Computed values

DFT-r2SCAN predicts that KMnIrAs2 [I-4m2, No. 119] has a nearest neighbours (Ir–As) of 2.46 Å, a nearest neighbours (Mn–As) of 2.46 Å and a nearest neighbours (K–As) of 3.42 Å.
DFT-r2SCAN gives MoNiAs [Pnma] a nearest neighbours (Ni–As) of 2.31 Å and a nearest neighbours (Mo–As) of 2.55 Å.
r²SCAN+rVV10 gives Fr4RbBr4 [I4/m, No. 87] a nearest neighbours (Rb–Br) of 3.45 Å and a nearest neighbours (Fr–Br) of 3.67 Å.
r²SCAN+rVV10 predicts that Rb3Ho2TmTe6 [C2/m, No. 12] has a nearest neighbours (Tm–Te) of 3.06 Å, a nearest neighbours (Ho–Te) of 3.08 Å and a nearest neighbours (Rb–Te) of 3.60 Å.
DFT-r2SCAN gives LaBS3 [C2/m, No. 12] a nearest neighbours (B–S) of 1.91 Å and a nearest neighbours (La–S) of 2.96 Å.
DFT-r2SCAN predicts that Zr6RuO [P-1, No. 2] has a nearest neighbours (Zr–O) of 2.20 Å and a nearest neighbours (Zr–Ru) of 2.61 Å.
r²SCAN+U+rVV10 gives RbAgMnCl5 [C2/c, No. 15] a nearest neighbours (Mn–Cl) of 2.35 Å, a nearest neighbours (Ag–Cl) of 2.40 Å and a nearest neighbours (Rb–Cl) of 3.24 Å.
DFT-r2SCAN gives HfTiCoCu [F-43m, No. 216] a nearest neighbours (Hf–Co) of 2.70 Å, a nearest neighbours (Ti–Co) of 2.70 Å and a nearest neighbours (Ti–Cu) of 2.70 Å.
r²SCAN+U gives SrBiFeO4 [P2_1/m, No. 11] a nearest neighbours (Fe–O) of 1.83 Å, a nearest neighbours (Bi–O) of 2.11 Å and a nearest neighbours (Sr–O) of 2.40 Å.
DFT-r2SCAN predicts that Ca2Rh2Ga3Sn [Cm] has a nearest neighbours (Rh–Ga) of 2.54 Å, a nearest neighbours (Rh–Sn) of 2.67 Å and a nearest neighbours (Ca–Rh) of 2.85 Å.
r²SCAN+U predicts that Bi2MnScO6 [C2/c, No. 15] has a nearest neighbours (Mn–O) of 1.92 Å, a nearest neighbours (Sc–O) of 2.03 Å and a nearest neighbours (Bi–O) of 2.17 Å.
DFT-r2SCAN predicts that Zr2Ti3Sn4 [P21/c] has a nearest neighbours (Ti–Sn) of 2.69 Å and a nearest neighbours (Zr–Sn) of 2.93 Å.
DFT-r2SCAN gives Mg4AuGa3 [P4/mmm, No. 123] a nearest neighbours (Mg–Au) of 2.85 Å and a nearest neighbours (Mg–Ga) of 2.85 Å.
r²SCAN+U predicts that Tl2CoF6 [C2/m, No. 12] has a nearest neighbours (Co–F) of 1.83 Å and a nearest neighbours (Tl–F) of 2.45 Å.
DFT-r2SCAN gives Y3PtGa3Sn2 [P-62m, No. 189] a nearest neighbours (Pt–Ga) of 2.71 Å, a nearest neighbours (Y–Pt) of 2.86 Å and a nearest neighbours (Ga–Sn) of 2.92 Å.
DFT-r2SCAN predicts that BiGeF5 [P1, No. 1] has a nearest neighbours (Ge–F) of 1.84 Å and a nearest neighbours (Bi–F) of 2.15 Å.
DFT-r2SCAN predicts that CaLa2Pd9 [R-3m, No. 166] has a nearest neighbours (Pd–Pd) of 2.68 Å, a nearest neighbours (La–Pd) of 3.05 Å and a nearest neighbours (Ca–Pd) of 3.12 Å.
DFT-r2SCAN predicts that Tl2Ni2US4 [C2/m] has a nearest neighbours (Ni–S) of 2.28 Å, a nearest neighbours (U–S) of 2.67 Å and a nearest neighbours (Tl–S) of 3.18 Å.
DFT-r2SCAN predicts that Y2MgPtO6 [P2_1/c, No. 14] has a nearest neighbours (Pt–O) of 2.02 Å, a nearest neighbours (Mg–O) of 2.04 Å and a nearest neighbours (Y–O) of 2.24 Å.
DFT-r2SCAN gives Sc2Ni6C [P4/mmm, No. 123] a nearest neighbours (Ni–C) of 1.89 Å and a nearest neighbours (Sc–Ni) of 2.58 Å.
DFT-r2SCAN gives Sr2DyBiO6 [R-3] a nearest neighbours (Bi–O) of 2.10 Å, a nearest neighbours (Dy–O) of 2.23 Å and a nearest neighbours (Sr–O) of 2.51 Å.
DFT-r2SCAN predicts that PbPu(BO3)2 [R-3, No. 148] has a nearest neighbours (B–O) of 1.38 Å, a nearest neighbours (Pu–O) of 2.25 Å and a nearest neighbours (Pb–O) of 2.58 Å.
DFT-r2SCAN predicts that Sr2InZrS5 [Cmc2_1, No. 36] has a nearest neighbours (In–S) of 2.40 Å, a nearest neighbours (Zr–S) of 2.61 Å and a nearest neighbours (Sr–S) of 2.94 Å.
r²SCAN+rVV10 gives ordered CsSe0.5S0.5 [P2_1/c, No. 14] a nearest neighbours (Se–S) of 2.29 Å and a nearest neighbours (Cs–S) of 3.38 Å.